First-principles data

compound, case, theory, shortest adsorbate-surface H(ads)···Br(surf) contact (non-bonded) [Å], largest change in Cl-H bond length on adsorption [Å]
"HCl on the Si(100)-(2×1):Br surface, one Br on every dimer atom", molecularly adsorbed at 0.85 per nm², r2SCAN+rVV10, 2.93, 0.006